DFT results

Crystal, Symmetry, Case, Functional, Remark, Result
orthorhombic Ti₅C₄N, "Immm, No. 71", +0.75% biaxial strain in the (010) plane, MACE-MPA-0 (machine-learned potential), -, "energy relative to the unstrained cell 2.313 meV/atom; mean in-plane stress, positive in tension 4.826 GPa"
reidite (ZrSiO4), I41/a, +0.75% biaxial strain in the (110) plane, CHGNet 0.3.0 (machine-learned potential), -, "energy relative to the unstrained cell 1.348 meV/atom; mean in-plane stress, positive in tension 2.835 GPa"
hexagonal Zr₂PbP, "P6₃/mmc, No. 194", -1% biaxial strain in the (10-10) plane, r²SCAN, -, "energy relative to the unstrained cell 1.064 meV/atom; mean in-plane stress, positive in tension -0.920 GPa"
hexagonal Mo₄AlGeC₂, "P6̄m2, No. 187", +1.2% biaxial strain in the (10-10) plane, PET-OMat-S (machine-learned potential), -, "energy relative to the unstrained cell 3.609 meV/atom; mean in-plane stress, positive in tension 3.516 GPa"
tetragonal CsSn₂Br₅, "I4/mcm, No. 140", -1.5% uniaxial strain along [110], r²SCAN, -, "energy relative to the unstrained cell 0.699 meV/atom; uniaxial stress, positive in tension -0.385 GPa"
cubic Mg₂SnSe₄, "Fd3̄m, No. 227", +0.8% biaxial strain in the (001) plane, GGA-PBEsol, -, "energy relative to the unstrained cell 0.491 meV/atom; mean in-plane stress, positive in tension 0.445 GPa"
orthorhombic Pt₃AgCu₄, "Pmm2, No. 25", -2% uniaxial strain along [010], EAM (force field), -, "energy relative to the unstrained cell 0.985 meV/atom; uniaxial stress, positive in tension -1.114 GPa"
monoclinic RbCdInI₄Br₂, "C2, No. 5", -0.75% biaxial strain in the (001) plane, vdW-DF2, doubtful: it relaxed to a cell whose proportions differ from the given one's by over 8%, "energy relative to the unstrained cell 0.364 meV/atom; mean in-plane stress, positive in tension -0.169 GPa"
monoclinic MoAu₅, "P2/m, No. 10", "+1.6% biaxial strain in the (001) plane, other dimensions held", EAM (force field), -, "energy relative to the unstrained cell 8.318 meV/atom; mean in-plane stress, positive in tension 4.674 GPa"
LiNO3, R-3c, +0.5% uniaxial strain along [1-100], SevenNet-0+D3(BJ) (machine-learned potential), -, "energy relative to the unstrained cell 0.068 meV/atom; uniaxial stress, positive in tension 0.450 GPa"
cubic Rb₂MgCdF₆, "Fm3̄m, No. 225", "+2% biaxial strain in the (001) plane, other dimensions held", GGA-PBEsol, -, "energy relative to the unstrained cell 5.535 meV/atom; mean in-plane stress, positive in tension 2.831 GPa"
Si2CGe, Pmc21, -1.5% biaxial strain in the (100) plane, GFN1-xTB (tight binding), -, "energy relative to the unstrained cell 6.095 meV/atom; mean in-plane stress, positive in tension -4.048 GPa"
tetragonal Ti₂VPtN, "P4/mmm, No. 123", "-1.5% biaxial strain in the (110) plane, other dimensions held", PET-OMAD-S (machine-learned potential), -, "energy relative to the unstrained cell 9.356 meV/atom; mean in-plane stress, positive in tension -8.123 GPa"
NbSi2O6, P-31m, +0.75% uniaxial strain along [0001], PET-MAD-S 1.6 (machine-learned potential), -, "energy relative to the unstrained cell 0.530 meV/atom; uniaxial stress, positive in tension 2.386 GPa"
tetragonal Sc₅InN₆, "P4/mmm, No. 123", "-3% biaxial strain in the (001) plane, other dimensions held", GGA-PBEsol, -, "energy relative to the unstrained cell 36.77 meV/atom; mean in-plane stress, positive in tension -18.62 GPa"
orthorhombic Fe₂CoNiB₄, "Amm2, No. 38", +0.5% biaxial strain in the (010) plane, PET-OMat-S (machine-learned potential), -, "energy relative to the unstrained cell 0.550 meV/atom; mean in-plane stress, positive in tension 2.236 GPa"
orthorhombic CaRhSe₃, "Cmcm, No. 63", +2% biaxial strain in the (001) plane, MACE-MPA-0 (machine-learned potential), -, "energy relative to the unstrained cell 5.320 meV/atom; mean in-plane stress, positive in tension 1.970 GPa"
SiCl3, R-3, "-2.4% biaxial strain in the (0001) plane, other dimensions held", rev-vdW-DF2, -, "energy relative to the unstrained cell 3.520 meV/atom; mean in-plane stress, positive in tension -0.713 GPa"
BC8 Si, -, "+3% uniaxial strain along [110], other dimensions held", GFN1-xTB (tight binding), -, "energy relative to the unstrained cell 6.507 meV/atom; uniaxial stress, positive in tension 3.259 GPa"
rhombohedral ZnIn₄P₄Se, "R3m, No. 160", +2.4% biaxial strain in the (0001) plane, GGA-PBEsol, -, "energy relative to the unstrained cell 11.47 meV/atom; mean in-plane stress, positive in tension 3.020 GPa"
hexagonal MnS₂, "P6₃mc, No. 186", -1.2% biaxial strain in the (0001) plane, optPBE-vdW, doubtful, energy relative to the unstrained cell 1.874 meV/atom
GeSe2, Fdd2, +2.4% biaxial strain in the (100) plane, GGA-PBEsol, -, "energy relative to the unstrained cell 2.326 meV/atom; mean in-plane stress, positive in tension 0.650 GPa"
monoclinic Mo₁₆AgAu, "C2/m, No. 12", -0.8% uniaxial strain along [100], EAM (force field), -, "energy relative to the unstrained cell 0.897 meV/atom; uniaxial stress, positive in tension -2.263 GPa"
orthorhombic ZrCoGe, "Pnma, No. 62", -1% uniaxial strain along [010], PET-OMAD-S (machine-learned potential), -, "energy relative to the unstrained cell 0.592 meV/atom; uniaxial stress, positive in tension -1.238 GPa"